{"formula": "SnSSe-on-HfSe2 bilayer, with the SnSSe layer ordered Se-Sn-S upward, going from AbC AbC to AbC BcA stacking by sliding", "case": "sites lettered from the bottom, anions in capitals, strained to a common lattice", "xc": "optB86b-vdW", "remark": "not checked against measurements; sensitive to the choice of valence shells", "E_bind in the AbC AbC stacking [meV Å⁻²]": 21.60, "sliding barrier out of AbC AbC stacking [meV per unit cell]": 24.01, "sliding barrier per area out of AbC AbC stacking [meV Å⁻²]": 1.982, "sliding barrier starting from the AbC BcA stacking configuration [meV per unit cell]": 7.27, "maximum lateral shear stress between the layers, starting from AbC AbC stacking [MPa]": 390}
{"formula": "4-layer stack of H-MoTe2 in AbA BcB CbC BaB stacking", "case": "sites lettered from the bottom, anions in capitals", "xc": "optB86b-vdW", "remark": "not checked against measurements; sensitive to the choice of valence shells", "interlayer binding energy per van der Waals gap [meV Å⁻²]": 25.30}
{"formula": "AbBcA BaCcB to AbBcA CbAaC sliding transition in a bilayer of α-In2Se3-type In2S3 with the fourfold sides outward", "case": "at +4% biaxial strain, sites lettered from the bottom, anions in capitals", "xc": "DFT (LDA)", "remark": "not checked against measurements; the LDA lacks long-range dispersion", "interlayer E_bind [meV Å⁻²]": 11.67}
{"formula": "5-layer stack of MoS2 in AbA BcB AbA BcB CaC stacking", "case": "sites lettered from the bottom, anions in capitals", "xc": "optB86b-vdW", "remark": "not checked against measurements; this method probably binds layers somewhat too strongly", "interlayer binding energy per van der Waals gap [meV Å⁻²]": 25.23}
{"formula": "stack of MoS2, MoS2 and WS2 (bottom to top) in AbA BcB AbA stacking", "case": "sites lettered from the bottom, anions in capitals, strained to a common lattice", "xc": "optB86b-vdW", "remark": "not checked against measurements; this method probably binds layers somewhat too strongly", "interlayer binding energy per van der Waals gap [meV Å⁻²]": 25.19}
{"formula": "bilayer of SnSSe (S-Sn-Se from the bottom) on GaSe sliding from AbbA BaC to AbbA CbA stacking", "case": "sites lettered from the bottom, anions in capitals, strained to a common lattice", "xc": "DFT (LDA)", "remark": "not checked against measurements; the LDA lacks long-range dispersion", "interlayer binding energy (in AbbA CbA stacking) [meV/Å²]": 10.78}
{"formula": "parallel bilayer of Bi2Se3 sliding from AbCaB CaBcA to AbCaB AbCaB stacking", "case": "sites lettered from the bottom, anions in capitals", "xc": "DFT (LDA)", "remark": "not checked against measurements; the LDA lacks long-range dispersion", "interlayer binding energy (in AbCaB CaBcA stacking) [meV/Å²]": 16.89}
{"formula": "5-layer stack of BN in Ab Bc Ab Ba Ac stacking", "case": "sites lettered from the bottom, anions in capitals", "xc": "optB86b-vdW", "remark": "not checked against measurements; this method probably binds layers somewhat too strongly", "interlayer binding energy per van der Waals gap [meV Å⁻²]": 25.51}
{"formula": "ML SnS2/ML Al2Se3 vdW heterostructure (Al2Se3 in the polar α-In2Se3 phase)", "case": "1×1 on 1×1 cells, the polar layer strained to fit, the polar layer's dipole away from SnS2, which lies on its sixfold side", "xc": "optB86b-vdW", "remark": "not checked against measurements; sensitive to the choice of valence shells", "interlayer E_bind [meV Å⁻²]": 20.39, "perpendicular distance between facing atomic planes of neighbouring layers [Å]": 3.080}
{"formula": "parallel-stacked bilayer WS2 along the AbA BcB → AbA CaC sliding path", "case": "sites lettered from the bottom, anions in capitals", "xc": "optB86b-vdW", "remark": "not checked against measurements; this method probably binds layers somewhat too strongly", "interlayer E_bind [meV Å⁻²]": 24.77, "sliding barrier ΔE [meV per unit cell]": 14.55, "activation energy per unit area for layer sliding [meV Å⁻²]": 1.674}
{"formula": "GaSe-type In2SSe bilayer (upper layer Se-In-In-S, lower layer S-In-In-Se, from the bottom) sliding from AbbA BccB to AbbA CaaC stacking", "case": "sites lettered from the bottom, anions in capitals", "xc": "DFT (LDA)", "remark": "not checked against measurements; the LDA lacks long-range dispersion", "interlayer E_bind [meV Å⁻²]": 10.15}
{"formula": "4-layer MoSe2 with mixed R- and H-type stacking (AbA BcB CbC BcB)", "case": "sites lettered from the bottom, anions in capitals", "xc": "optB86b-vdW", "remark": "not checked against measurements; sensitive to the choice of valence shells", "interlayer binding energy per van der Waals gap [meV Å⁻²]": 25.22}